First-principles data

With RPBE//rev-vdW-DF2, we obtain for H₂O adsorbed on CO-precovered Mo(110) with 12.5 CO per nm² (1.12 nm² of surface per periodic cell) (remark: the same calculation in rev-vdW-DF2 missed its lab check on clean surfaces) a binding energy to the surface (negative if bound) of 0.77 eV and a ΔE_ads relative to the clean surface (positive = weaker adsorption) of 1.06 eV.
With rev-vdW-DF2, we obtain for substitutional Co on the Hf site in freestanding 1T-HfSe₂ monolayer (remark: depends on the cell's size; a carrier spreads over the cell; not checked against measurements) a formation energy when neutral (from hcp Co and hcp Hf) of 4.10 eV.
With r2SCAN, we obtain for an O atom (bonded to 2 In and 2 Zn; 2.97 Å from the defect) at an O vacancy (charge 0; the missing O was bonded to 3 In and 2 Zn; nearest metals In at 1.5 Å, In at 2.3 Å, In at 2.4 Å, Zn at 2.4 Å and Zn at 2.5 Å) in a-In–Ga–Zn–O with cation ratio In:Ga:Zn = 4:1:1 (remark: such values missed their lab check; a learned potential made the glass) a ¹⁷O quadrupolar coupling constant C_Q of -1.55 MHz and an EFG asymmetry parameter η of 0.39.
With r2SCAN+rVV10 on rescaled r2SCAN geometries, we obtain for an interstitial N atom in TiC [Fm3̄m] (minimum-energy position, for NH₃ decomposing to dissolved N and free H₂) (remark: not checked against measurements; the lowest interstitial has a host atom off its site, which may take a high barrier to reach; in the undisturbed crystal it would dissolve less, bind to vacancies much more strongly and perhaps move faster) a solution energy E_sol excluding zero-point energy of 2.02 eV and a solution energy E_sol with r²SCAN ZPE of 1.60 eV.
Calculations on an F atom (in F4W; bonded to W, and to Co of the surface; one of 2 alike) of the adsorbed product of the step WF5* → WF4* + F* (earlier: WF6 dissociates at its bond to F) on adsorbate-free Co (0001) facet (surface concentration Γ = 1.19 nm⁻²) with PBEsol ΔSCF on r2SCAN+rVV10 geometries (remark: not checked against measurements; the product may have lower forms) yield a F 1s BE shift (after adding the work function of the surface without adsorbates, reference: F attached to W in WF₆ vapor) of -3.55 eV.
With LDA, we obtain for Al- and P-codoped o-Hf₀.₅Zr₀.₅O₂ (Pca2₁), Al at 3.12% and P at 3.12% of the cation sublattice (zero stress, one Hf₁₅Zr₁₅AlPO₆₄ SQS supercell, coherent switching path through the t-phase) (remark: the same calculation in r2SCAN+rVV10 missed its lab check; the tetragonal structure is distorted; real films switch at far lower fields) an intrinsic coercive field from the maximum slope of the switching path, forward of 31.7 MV/cm and an intrinsic switching field from the maximum slope of the energy path, backward of 10.1 MV/cm.
Calculations on F on C's site next to a vacancy of C in 4H-SiC [P63mc] (on the hexagonal site of C and the quasi-cubic site of C, net spin 0 μB at charge +1 and 1 μB at charge 0, in a metastable form at charge 0) with HSE06 (remark: it has rearranged away from the named sites; such values missed their lab check) yield a relaxation energy in charge state +1, from the equilibrium geometry of charge state 0 of 0.49 eV, a Huang–Rhys factor S for relaxation in charge state +1 from the geometry of charge state 0 of 10, an effective harmonic phonon energy of the q = +1 potential energy curve in the +1/0 configuration coordinate diagram of 43 meV, a relaxation energy in charge state 0, from the equilibrium geometry of charge state +1 of 0.46 eV, a Huang–Rhys factor S for relaxation in charge state 0 from the geometry of charge state +1 of 9.0 and an effective harmonic phonon energy of the q = 0 potential energy curve in the +1/0 configuration coordinate diagram of 45 meV.
Calculations on an O atom (neighbours Ga at 1.85 Å (which has 4 O), Zn at 1.91 Å (4 O), Zn at 1.98 Å (3 O); 2.44 Å from the defect) at an O vacancy (charge 0; the missing O was bonded to 1 Ga and 3 Zn; nearest metals Zn at 1.3 Å, Zn at 1.6 Å, Zn at 1.8 Å, Ga at 2.3 Å and Zn at 3.3 Å) in amorphous Ga-Zn oxide (Ga:Zn = 1:5) (1 eV broadening, energy scale calibrated to ZnO's measured peak) with LAK with a full core hole on r2SCAN geometries (remark: such values missed their lab check; a learned potential made the glass) yield an E_onset (O K-edge, σ = 0.25 Mb) of 531.85 eV, a center of mass of the O K-edge XAS spectrum between 528 and 548 eV of 538.63 eV, an O K-edge XANES peak energy (peak 1 of 3) of 534.9 eV, an O K-edge XAS peak position (peak 2 of 3) of 543.8 eV and an energy of the 3rd of 3 absorption maxima at the oxygen K edge of 545.7 eV.
With r2SCAN, we obtain for Pt diffusing by the vacancy mechanism in IrSi [Pnma] (at an Ir lattice site with a paired Ir vacancy, cell axes ordered b < a < c) a net atomic charge of Pt from Bader analysis, lowest-energy state of -1.16 e, a m_Pt, lowest-energy state of 0 μB, a ΔV_rel (ground state) of -2.5 Å3, a shortest Pt-Si distance in the lowest-energy state of 2.42 Å and a shortest Pt-Ir distance in the lowest-energy state of 2.80 Å.
Calculations on SiH3(NMe2) adsorbed on bare Nb(110) (coverage 0.81 per nm², intact) with r2SCAN+rVV10 (remark: at best metastable, as a reacted form is lower in r2SCAN+rVV10) yield an adsorbate net charge from Bader analysis of -0.98 e and a Δφ upon adsorption of -0.55 eV.
With rev-vdW-DF2, we obtain for Sb adatom defect on a suspended 1T-ZrS₂ monolayer (remark: a further charge may be stable) an equilibrium charge state at midgap of 1 e.
Calculations on the aqueous oxidation of the Si-Si bond of Si(SiH3)2F-SiH3 (a cluster model of silicon) by H2O2 with HCl (3 further explicit waters, etchant at 1 mol/L, its parts already together, one-step oxidation) with B3LYP-D4/C-PCM (remark: this method missed its lab check) yield a Gibbs free energy increase at 25 °C between the two points that define the ωB97M-V barrier of 90.8 kJ mol⁻¹.
With r2SCAN, we obtain for Cl migration by the interstitial mechanism in ZrSi2 [Cmcm] (at rest Cl takes a site of Si and pushes that atom out, at the highest saddle for diffusion in three dimensions, Cl next to 2 Si and 3 Zr, host Si displaced off the lattice sites) a net Bader charge of chlorine of -1.04 e and a Cl Bader volume of 15.9 Å3.
With r2SCAN on HSE06 geometries, we obtain for a Mn atom occupying a Mg lattice site in rock-salt MgO (charge +1, spin 2, about D4h symmetry, nucleus: Mg with 6 O at 2.07 to 2.11 Å, 4.24 Å from the atom with the most spin, mean of 2 alike) an e²qQ/h for ²⁵Mg of -1.94 MHz and a spin-up minus spin-down electron count in the atom's Voronoi cell of 0.006 electrons.
Calculations on an interstitial P atom in NbSi₂ [P6₂22] (lowest-energy site, P coordinated by 4 Si and 4 Nb, relative to gas-phase P2) with r2SCAN (remark: not checked against measurements) yield a solution energy E_sol excluding zero-point energy of 2.03 eV and a heat of solution with zero-point correction of 2.08 eV.
With HSE06, we obtain for lanthanum- and scandium-doped Pca2_1 ZrO₂ with the two dopants on 6.25% and 6.25% of the cation sites respectively and 3.12% of the O sites vacant for charge compensation (0 GPa, Zr₂₈La₂Sc₂O₆₂ quasirandom supercell, single configuration) (remark: not checked against measurements; a more distorted form of the stress-free polar phase is lower) a mean high-frequency relative permittivity of 4.57.
Calculations on electron attachment to an isolated Fe(CO)₄(PF₃) molecule with dissociation into neutral Fe(CO)₄ and the PF₃⁻ anion with B2GP-PLYP-D3(BJ)//ωB97X-D3(BJ) (remark: not checked against measurements; the double hybrid and the other functionals disagree; a ground state's spin is unsure; spin-contaminated) yield an Eth (thermochemical, 0 K) of 3.76 eV.
With PBE0-D3(BJ)/SMD//B3LYP-D4, we obtain for water attack on cluster-modeled MoO₃ (MoO₂(OH)-OMoO₂OH) with Mo-O bond rupture in aqueous solution (pure-water hydrolysis, 6 explicit water molecules added) (remark: this method missed its lab check; the metal has fewer neighbors than in many solids, so may react far more easily than its film; the metal may hold too few waters; ωB97M-V's barriers on metals are below measured ones; forms with a further bridge, which can be much lower, were left out) a ΔG‡ at 25 °C (maximum rise in G from the reactants or any prior minimum) of 58.9 kJ mol⁻¹ and a common logarithm of the transition-state theory (TST) rate per bond per second in pure water at 25 °C of 2.5.
Calculations on a Ti atom occupying a Hf lattice site in ferroelectric orthorhombic HfO₂ (charge +1, spin 1/2, about C1 symmetry, nucleus: O with 3 Hf at 2.02 to 2.19 Å, 5.06 Å from the atom with the most spin) with DD-PBE0 on HSE06 geometries (remark: a lower, rearranged state exists; the electron may be partly the host's own) yield a ¹⁷O hyperfine coupling (Axx + Ayy + Azz)/3 of -2.47 MHz, an electron–nuclear dipolar coupling constant T for ¹⁷O (A∥ = A_iso + 2T) of -2.89 MHz, a ¹⁷O quadrupole coupling constant of 1.82 MHz and a spin-up minus spin-down electron count in the atom's Voronoi cell of 0.016 electrons.
Calculations on an O atom (bonded to 1 In and 2 Ga; to 2 In and 2 Ga without the defect; 2.58 Å from the defect) at an O vacancy (charge +2; the missing O was bonded to 1 In, 2 Ga and 1 Zn; nearest metals In at 2.0 Å, Ga at 2.3 Å, Zn at 2.4 Å, Ga at 2.4 Å and In at 2.7 Å) in a-In–Ga–Zn–O with cation ratio In:Ga:Zn = 1:3:2 with r2SCAN (remark: not checked against measurements; a learned potential made the glass; includes a lasting rearrangement of the glass; without the cell's charged background, about 0.2 eV higher per unit of positive charge; with the core hole its sign may differ) yield a ΔEB(O 1s, initial state) with respect to the pristine-film O average of 0.46 eV and an initial-state O 1s core-level shift (CLS) from the same atom's binding energy in the pristine structure of 0.24 eV.
Calculations on chlorine loss from adsorbed SiCl₃I (SiCl₃I* → SiCl₂I* + Cl*) on the Si/Ti-terminated C54-TiSi₂(131) slab with bulk axes a < b < c with rev-vdW-DF2 (remark: this method missed its lab check; an adsorbate has partly split; it probably has a faster way to split; further bonds break past the saddle) yield an activation energy from the adsorbed reactant of 0.16 eV.
Calculations on the model's 6 W atoms bonded to ten W and two Al in the electrode in a stack of amorphous Al2O3 between W(110) electrodes with PBEsol on r2SCAN geometries (remark: atoms' shifts narrowly missed their lab check; one small model of the interface; the stack has a lower, rebuilt form) yield a mean initial-state W 4f CLS relative to the average BE in the electrode interior of -0.29 eV, a lowest initial-state W 4f chemical shift referenced to the mean peak position inside the electrode of -0.55 eV and a maximum initial-state W 4f core-level shift relative to the mean line inside the electrode of 0.04 eV.
Calculations on polar orthorhombic (Pca21) HfO2 with Sc on 3.12% of the cation sites and V on 3.12% of the cation sites (stress-free, one quasi-random Hf30ScVO64 cell) with r2SCAN (remark: not checked against measurements) yield a mean high-frequency relative permittivity of 4.82.
With optB88-vdW//rev-vdW-DF2, we obtain for TaCp adsorbed on Si-terminated TaSi2(10-12) precovered with 15.7 Si per nm² (1.53 nm² of surface per periodic cell) (remark: the same calculation in rev-vdW-DF2 missed its lab check on clean surfaces; the layer has a lower arrangement that the search missed; the layer is metastable) an E_form (ref. Ta(s), CH₄(g), H₂(g)) of 3.65 eV and a ΔE_ads relative to the clean surface (positive = weaker adsorption) of 0.01 eV.